First-principles data

Task: estimate the r²SCAN result for the point defect In_Ti in NiAs-type TiS (1 in 18).
Answer: length of lattice vector a 3.285 angstrom, cell parameter along the c axis 6.497 angstrom, mean dopant-site bond length (CN = 6) 2.669 angstrom and volume change per atom 2.373 %

Task: estimate the r²SCAN result for orthorhombic Hf2Co2Zn in Immm, No. 71.
Answer: length of lattice vector a 4.008 angstrom, cell length b 5.168 angstrom, crystal density 11.84 g/cm³, average nearest-neighbour interatomic distance 2.443 angstrom and mean separation ⟨d⟩ between hafnium and its 15 closest neighbors 2.961 angstrom

Q: What does r²SCAN give for tetragonal Ru2PtNiAl4 in P4/mmm, No. 123?
A: The length of lattice vector a is 3.014 angstrom and the cell parameter along the c axis is 11.58 angstrom.

Q: What does HSE06 give for the point defect Cl_O (site 4 of 5) in monoclinic RbLaW2O8 in C2/m, No. 12 (1 in 16)?
A: The length of lattice vector a is 10.52 angstrom, the cell length b is 11.15 angstrom, the cell parameter along the c axis is 7.715 angstrom, the average distance from the impurity site to its closest neighbour is 2.401 angstrom and the volume change per atom is 4.276 %.

Q: What does PBEsol give for tetragonal MgTi2CrIr2Al2 in P-4m2, No. 115?
A: The length of lattice vector a is 4.292 angstrom and the cell parameter along the c axis is 6.188 angstrom.

Q: What does HSE06 give for tetragonal LuAgTe2 in P-42_1m, No. 113?
A: The length of lattice vector a is 7.087 angstrom, the cell parameter along the c axis is 4.601 angstrom, the crystal density is 7.731 g/cm³, the average nearest-neighbour interatomic distance is 2.907 angstrom and the minimum atomic pair distance r_min is 2.870 angstrom.
Experimentally, LuAgTe2 (trigonal, CuScS2 type, P3m1) has a density of 8.06 g/cm³ (X-ray).

Q: What does r²SCAN give for trigonal Zr2In9 in P-3m1, No. 164?
A: The length of lattice vector a is 6.256 angstrom and the cell parameter along the c axis is 7.802 angstrom.

Task: estimate the r²SCAN+D3(BJ) result for the point defect Mg_Ag in monoclinic AgNCO in P2_1/m, No. 11 (1 in 8).
Answer: length of lattice vector a 3.525 angstrom, cell length b 6.108 angstrom, cell parameter along the c axis 5.705 angstrom, mean dopant-site bond length (CN = 2) 2.134 angstrom and volume change per atom -3.251 %